Computed values

- KPbSeI [R3m]: DFT-PBEsol static dielectric constant 14.0
- triclinic SiCO4 [P1, No. 1]: DFT-PBEsol static dielectric constant 4.6
- orthorhombic Ag2InF5 [Immm, No. 71]: DFT-PBEsol (remark: doubtful) static dielectric constant 12.1
- Al6AsN5 [P31m]: DFT-PBEsol static dielectric constant 11.5
- orthorhombic Ga2Al3P3As2 [Imm2, No. 44], at a pressure of 2 GPa: DFT-r2SCAN static dielectric constant 10.5
- orthorhombic RbKPdBr4 [Pmmm, No. 47], [001]–[100] shear strain: +1.12%: DFT-PBEsol (remark: doubtful) static dielectric constant 5.6
- cubic boron phosphide: BLYP static dielectric constant 8.9; vs lab value: static permittivity 11 (cubic, 298 K)
- tetragonal Al4C2SSe [I-4, No. 82]: DFT-PBEsol static dielectric constant 11.3
- monoclinic K2SnBr4 [C2/m, No. 12]: DFT-PBEsol static dielectric constant 14.9
- hexagonal FrScS2 [P63/mmc, No. 194], in the unit cell of FrScSe2: SG4 static dielectric constant 22.7
- orthorhombic Cd2Zn3S2Se3 [Imm2, No. 44], uniaxial strain ∥ [010]: -1.5%: DFT-r2SCAN static dielectric constant 9.5
- LiMgGaO3 [Imm2]: DFT-PBEsol static dielectric constant 14.8
- tetragonal Rb2MgH4 [I4/mmm, No. 139], in the unit cell of Cs2MgH4: DFT-PBEsol static dielectric constant 8.9
- cubic CaSiO3 perovskite [Pm-3m], +1.5% biaxial strain in the (110) plane: DFT-r2SCAN static dielectric constant 23.2; vs lab value: unstrained CaSiO3 (pseudo-wollastonite (α)): static permittivity 6.82 (ceramic, microwave frequency)
- tetragonal NaLiCuPS4 [I-4, No. 82], biaxially strained by +1.6% in the (001) plane: DFT-r2SCAN static dielectric constant 8.9
- orthorhombic Li2TiSe3 [Imm2, No. 44]: DFT-PBEsol static dielectric constant 8.7
- rhombohedral magnesium hafnate [R-3, No. 148]: AM05 static dielectric constant 14.3
- triclinic AgTlSnClF5 [P1, No. 1]: DFT-r2SCAN static dielectric constant 7.9
- orthorhombic CdMgSTe [Pmm2, No. 25]: DFT-r2SCAN static dielectric constant 8.5
- monoclinic silver plumbite [C2/c, No. 15]: DFT-r2SCAN static dielectric constant 12.0
- monoclinic Lu3CuAg2O6 [C2/m, No. 12]: DFT-PBEsol static dielectric constant 11.7
- rhombohedral Rb4BeAs2 [R-3m, No. 166], in the unit cell of Cs4BeAs2: DFT-r2SCAN (remark: doubtful) static dielectric constant 9.8
- NaAgLiRhH6 [F-43m]: DFT (LDA) static dielectric constant 13.1
- tetragonal Li4ZrS4 [I-42m, No. 121]: DFT-PBEsol static dielectric constant 7.0